Computed values

With r2SCAN+SOC, we obtain for a neutral silver-on-palladium antisite in ScPdAg [No. 63] (36-site supercell, all Δμ = 0 relative to the elemental phases) (remark: doubtful: it includes the strain energy of another functional's geometry) an energy of formation of 1.25 eV. Calculations on a neutral Ca-on-Sn antisite in Ca2Pd4InSn [P-3m1] (32-atom cell, from the pure elements) with PET-MAD-S 1.6 (machine-learned potential) yield an energy of formation of 0.71 eV. Calculations on a neutral phosphorus-site vacancy (site 1 of 2) in In6NP2As3 [No. 1] (24-site supercell, all Δμ = 0 relative to the elemental phases) with mBEEF (remark: doubtful: it includes the strain energy of another functional's geometry) yield an energy of formation of 1.89 eV. With GGA-PBEsol, we obtain for a neutral B vacancy (site 3 of 4) in B3P2As [Pmm2] (24-atom cell, from the pure elements) an energy of formation of 2.79 eV. Calculations on a neutral B interstitial in Ba2CuN2 [I4/mmm] (25-atom cell, from the pure elements) with MACE-MPA-0 (machine-learned potential) yield an energy of formation of -3.28 eV. Calculations on a neutral copper-on-aluminum antisite (next to 7 Al, 3 Cu and 2 Mo) in TaMoCuAl8 [No. 8] (33-site supercell, all Δμ = 0 relative to the elemental phases) with HSE (remark: doubtful: it includes the strain energy of another functional's geometry) yield an energy of formation of 0.47 eV. Calculations on a neutral S vacancy (site 3 of 3) in NbPtS3Se [Pm] (24-atom cell, from the pure elements) with PET-OMAD-S (machine-learned potential) (remark: doubtful: it includes the strain energy of another functional's geometry) yield an energy of formation of 1.43 eV. With HSE, we obtain for a neutral scandium-on-gallium antisite (4-fold site) in Sr2ScAu4Ga3 [No. 115] (30-site supercell, all Δμ = 0 relative to the elemental phases) (remark: doubtful: it includes the strain energy of another functional's geometry) an energy of formation of 0.56 eV. With r²SCAN, we obtain for a neutral Co-on-Cu antisite in CuCoAs [P4/nmm] (24-atom cell, from the pure elements) (remark: doubtful) an energy of formation of 0.24 eV. Calculations on a neutral sulfur-site vacancy (site 2 of 5) in ordered Cd0.4Zn0.6S [No. 8] (30-site supercell, all Δμ = 0 relative to the elemental phases) with GGA-PBEsol yield an energy of formation of 3.33 eV. With HSE, we obtain for a neutral N interstitial in Ba2MgAg3Sn4 [P-4m2] (30-atom cell, from the pure elements) (remark: doubtful: it includes the strain energy of another functional's geometry) an energy of formation of 1.21 eV. Calculations on a neutral Cd interstitial in EuCd2Sb2 [P-3m1] (30-atom cell, from the pure elements) with SevenNet-l3i5 (machine-learned potential) yield an energy of formation of 0.84 eV. Calculations on a neutral Cl vacancy (site 3 of 3) in Ru2Cl5I [Amm2] (32-atom cell, from the pure elements) with r²SCAN (remark: doubtful: it includes the strain energy of another functional's geometry) yield an energy of formation of 2.40 eV. With r²SCAN, we obtain for a neutral gallium-site vacancy in orthorhombic Ga2Se3 [No. 44] (45-site supercell, μ_Se at the Se-rich limit) an energy of formation of 1.86 eV. With HSE, we obtain for a neutral hafnium-site vacancy in HfZrSnN [No. 187] (32-site supercell, all Δμ = 0 relative to the elemental phases) (remark: doubtful: it includes the strain energy of another functional's geometry) an energy of formation of 1.67 eV. Calculations on neutral interstitial arsenic in La6P3As2Bi [No. 2] (36-site supercell, all Δμ = 0 relative to the elemental phases) with GGA-PBEsol yield an energy of formation of 1.17 eV.